DFT results

r²SCAN+rVV10 run on orthorhombic Sb2Se3 (Pnma), Ti on Sb's site, on the 4c site with 5 Se neighbours at a mean 2.84 Å (remark: this charge state isn't settled) finished: net atomic charge of Ti from Bader analysis, defect charge state +1 = 1.68 e, net atomic charge of Ti from Bader analysis, defect charge state 0 = 1.56 e, net atomic charge of Ti from Bader analysis, defect charge state -2 = 1.58 e
r²SCAN+rVV10 run on bare TiO2 anatase (101), top Ti atom (originally bonded to 5 O) carrying 2 acnac (the surface has 2 H on its O atoms; acnac = 4-iminopent-2-en-2-olate), surface unit cell of 1.55 nm² (remark: a state may be metastable; crowded by its periodic images) finished: net Bader charge on the Ti atom = 2.27 e, combined Bader charge of the ligands = -1.00 e, displacement of the Ti atom toward the vacuum = 2.69 Å, shortest surface bond of the Ti atom = 1.71 Å, remaining surface coordination of the Ti atom, ligands excluded = 1
r²SCAN+rVV10 run on 1T-hafnium disulphide, interstitial Ti (Ti_i) (remark: the guest may have taken a host atom's site) finished: net atomic charge of Ti from Bader analysis, defect charge state +4 = 1.88 e